the second transition state in the aqueous oxidation of the Ge-H bond of Ge(GeH3)2F-H (a cluster model of germanium) by peracetic acid, 3 further explicit waters, etchant at 1 mol/L, multistep oxidation; at this point: Ge-O forms, H-O forms, Ge-H breaks and O-O breaks by B3LYP-D4/C-PCM => length of the Ge–H bond to the leaving group 1.630 Å, absolute value of the imaginary frequency 781 cm⁻¹, interatomic distance r(Ge-O) for the developing bond 3.020 Å, angle between the incoming and leaving groups at the reaction center 6 degrees
homogeneous gas reaction in which GeH4 and Al(CH3)2Cl swap ligands to yield GeH3Cl and AlH(CH3)2 by ωB97X-D3(BJ) => internuclear separation of the reacting Ge–H bond in the first reactant 1.53 Å, Ge–H Mayer bond order in the first reactant (reacting bond) 0.96, first reactant's Hirshfeld charge on germanium 0.24 e, second reactant's reacting Al–Cl bond length 2.11 Å, Mayer bond order of the reacting Al-Cl bond in the second reactant 1.14, aluminum partial charge in reactant 2 (Hirshfeld scheme) 0.58 e